{"formula": "SrMo2O4(AsO4)2", "sg": "P21/c", "xc": "r2SCAN shifted to the HSE06 gap", "absorption threshold for vertical transitions at α = 1 μm⁻¹ [eV]": 4.49, "calculated energy difference ΔE (absorption onset minus band gap) [eV]": 0.15, "absorption threshold for vertical transitions at α = 10 μm⁻¹ [eV]": 4.84, "absorption coefficient at 589 nm from direct transitions [per μm]": 0.00, "ideal solar cell efficiency η (thickness L = 0.5 μm, direct absorption) [%]": 0.0}
{"formula": "NiIn2GeO6", "sg": "R3", "xc": "r2SCAN+U shifted to the HSE06 gap", "absorption threshold for vertical transitions at α = 1 μm⁻¹ [eV]": 3.88, "calculated energy difference ΔE (absorption onset minus band gap) [eV]": 0.65, "absorption threshold for vertical transitions at α = 10 μm⁻¹ [eV]": 4.73, "absorption coefficient at 589 nm from direct transitions [per μm]": 0.00, "ideal solar cell efficiency η (thickness L = 0.5 μm, direct absorption) [%]": 0.5}
{"formula": "C14H20N2O10", "sg": "P-1", "xc": "r2SCAN+rVV10 shifted to the HSE06 gap", "absorption threshold for vertical transitions at α = 1 μm⁻¹ [eV]": 3.75, "calculated energy difference ΔE (absorption onset minus band gap) [eV]": 0.02, "absorption threshold for vertical transitions at α = 10 μm⁻¹ [eV]": 3.84, "absorption coefficient at 589 nm from direct transitions [per μm]": 0.00, "ideal solar cell efficiency η (thickness L = 0.5 μm, direct absorption) [%]": 0.4}
{"formula": "C2H3Cd2N3O5S", "sg": "C2/c", "xc": "r2SCAN+rVV10 shifted to the HSE06 gap", "absorption threshold for vertical transitions at α = 1 μm⁻¹ [eV]": 5.95, "calculated energy difference ΔE (absorption onset minus band gap) [eV]": 0.55, "absorption threshold for vertical transitions at α = 10 μm⁻¹ [eV]": 6.66, "absorption coefficient at 589 nm from direct transitions [per μm]": 0.00, "ideal solar cell efficiency η (thickness L = 0.5 μm, direct absorption) [%]": 0.0}